According to PBEsol, Al cluster with 2 atoms on a free-standing MoS2 single layer containing V_S at one in 16 top S sites (putative global minimum, unreacted with the surface) (remark: the same calculation in r2SCAN+rVV10 missed its lab check; each separated part has a vacancy of its own; the flat form isn't level) has an Eb/n relative to isolated adatoms (positive = attractive) of 0.30 eV and a reaction energy for cluster(N) → cluster(N−1) + isolated adatom, all adsorbed of 0.60 eV.